- CoIrSb6 (space group Pn-3, no. 201), element: Co: PBEsol+U+V (U and V by linear response) largest moment of an atom by PBEsol+U+V 0.00 μB